formula	space group	system	method	remark	result
PtPdSi	I-4m2	neutral Si vacancy, 24-atom cell, from the pure elements	DFT-PBEsol	-	E_f 2.3 eV
Mg₅S₄Te	I-4m2	-	SevenNet-l3i5+D3(BJ) (machine-learned potential)	-	volume 24 Å^3/atom
(11-20)-oriented AlGaNAs surface	R3m	3.6 Å thick	DFT-PBE	-	E_vac − E_VBM 5.6 eV
HfZr2TiO8	I-4	neutral O vacancy (4-fold site), 24-atom cell, from the pure elements	DFT-PBEsol	-	E_f 5.7 eV
HfSiC₂	R3m	neutral antisite Hf on the Si sublattice, (0001) biaxial strain ε = +2.25% (indexed on the ordered crystal's axes), 28 atoms per cell, elemental reference states	SevenNet-0 (machine-learned potential)	-	E_f -0.6 eV
(100)-oriented NiPd₂IrGe₂ surface	P4/nmm	3.7 Å thick	DFT-PBEsol	-	calculated band-gap energy 0.0 eV
NbTa₃C₃	R3m	Sn dopant on a Ta site (site 1 of 3), dopant: Sn, 16.7%	DFT-PBE	doubtful: the average over energy may be far from the value at the Fermi level itself, and can even change the other way	average DOS within approximately ±0.4 eV of the Fermi level 0.366 states/eV per atom
(100)-oriented ZnCd₄Te₅ surface	Imm2	6.9 Å thick	PET-MAD-S 1.6 (machine-learned potential)	-	surface energy γ 0.3 J/m²
NbSiC2	-	(11-20) film, about 8 Å thick	DFT-PBEsol	-	work function Φ 4.0 eV
(100)-oriented NiZrSi₂ surface	Pmn2₁	7.7 Å thick	revPBE	doubtful: it includes the strain energy of another functional's geometry	surface energy γ 1.2 J/m²
(110)-oriented CuAu-type BiLi surface	-	11.8 Å thick	WC	doubtful: it includes the strain energy of another functional's geometry	surface energy γ 0.4 J/m²
(110)-oriented TiSiGe surface	F222	6.3 Å thick	DFT-r2SCAN	-	work function Φ 4.8 eV
(010)-oriented thortveitite-type V₂Mn₂O₇ surface	-	4.3 Å thick	DFT-r2SCAN	-	surface energy γ 0.8 J/m²
C15 CaAl2	Fd-3m	Zn substituting for Al, 1 in 16	DFT-r2SCAN	-	average DOS within approximately ±0.4 eV of the Fermi level 0.486 states/eV per atom
(010)-oriented BiSbSTe₂ surface	Cm	8.4 Å thick	DFT-PBEsol	-	electron affinity χ 4.2 eV
Ag₂Mg	Cmcm	neutral antisite Ag on the Mg sublattice, cell size N_atoms = 36	DFT-PBEsol	-	average DOS within approximately ±0.4 eV of the Fermi level 0.322 states/eV per atom
NiCoFe	-	(100) thin film, ~12 Å slab cut parallel to the {0001} planes of the hexagonal parent structure	DFT-r2SCAN	doubtful	work function Φ 5.0 eV
VW3Ge2Si6	C2/m	-	DFT-PBE	-	average DOS within approximately ±0.4 eV of the Fermi level 0.256 states/eV per atom
(100)-oriented W₃GeSi₅ surface	Fmm2	9.1 Å thick	DFT-PBE	doubtful: it includes the strain energy of another functional's geometry	surface energy γ 2.1 J/m²
(100)-oriented tetragonal CsHF₂ surface	-	12.2 Å thick	DFT-r2SCAN	doubtful: it includes the strain energy of another functional's geometry	surface energy γ 0.2 J/m²
SnSi₄C₅	R3m	neutral antisite Sn on the Si sublattice (site 1 of 4), cell size N_atoms = 40	HSE06@PBE	-	calculated widest band gap in the vicinity of the Fermi level 1.602 eV; calculated highest occupied to lowest unoccupied eigenvalue gap 1.602 eV
NbY₂LaO₇	Cmcm	-	HSE06@PBE	-	calculated band-gap energy 5.0 eV
Si₇Ge	R3	P dopant on a Ge site, sublattice concentration 1/4	DFT-PBE	-	average DOS within approximately ±0.4 eV of the Fermi level 0.184 states/eV per atom
(10-10)-oriented hexagonal LiIO₃ surface	-	4.7 Å thick	WC	-	electron affinity χ 2.2 eV